Computed values

| compound | system | functional | minimum optical phonon frequency ω_min at the Γ point (imaginary modes negative) [cm⁻¹] |
|---|---|---|---|
| rock-salt NdS | uniaxial strain ε = +1.2% along [001] | DFT-PBE | 225.8 |
| GaS | sheet | DFT-r2SCAN | 73.29 |